Computed values

Rh [Fm-3m, No. 225], argon diffusing interstitially, highest saddle point along the three-dimensional migration path, Ar with 7 Rh in its first coordination shell | DFT-r2SCAN | d_min(Ar-Rh) 2.14 Å | distance from Ar to the nearest ideal Rh lattice site 1.61 Å | Ar hop length 1.62 Å